{"formula": "baddeleyite-type HfO2", "case": "In_Hf-Zr_Hf pair, charge +1, spin 1, about C1 symmetry, nucleus: O with 1 Zr at 2.04 Å and 2 Hf at 2.08 to 2.16 Å, 2.67 Å from the atom with the most spin", "xc": "HSE", "isotropic hyperfine interaction with the oxygen-17 nucleus [MHz]": -6.42, "anisotropic ¹⁷O hyperfine coupling constant b (A∥ = a + 2b) [MHz]": -6.89, "¹⁷O quadrupole coupling constant [MHz]": -1.51, "ηQ": 0.52, "net spin within the atom's Voronoi cell [electrons]": 0.079, "s-projected spin magnetization within the atom's PAW sphere [electrons]": 0.002}
{"formula": "corundum (Al2O3)", "case": "Hf_Al-Vac_Al pair, charge +2, spin 2, about C1 symmetry, nucleus: O with 3 Al at 1.84 to 2.01 Å, 3.07 Å from the atom with the most spin", "xc": "HSE", "remark": "the ground state is unsure", "isotropic hyperfine interaction with the oxygen-17 nucleus [MHz]": -12.2, "anisotropic ¹⁷O hyperfine coupling constant b (A∥ = a + 2b) [MHz]": -28.2, "¹⁷O quadrupole coupling constant [MHz]": -11.5, "ηQ": 0.28, "net spin within the atom's Voronoi cell [electrons]": 0.716, "s-projected spin magnetization within the atom's PAW sphere [electrons]": 0.011}
{"formula": "monoclinic ZrO2", "sg": "P21/c", "case": "Tc on Zr's site, charge 0, spin 3/2, about C1 symmetry, nucleus: O with 1 Tc at 2.02 Å and 2 Zr at 2.12 to 2.18 Å, 2.02 Å from the atom with the most spin", "xc": "r2SCAN on HSE06 geometries", "remark": "in a test radical the isotropic part was over 25% off the all-electron value", "isotropic hyperfine interaction with the oxygen-17 nucleus [MHz]": -2.96, "anisotropic ¹⁷O hyperfine coupling constant b (A∥ = a + 2b) [MHz]": 2.65}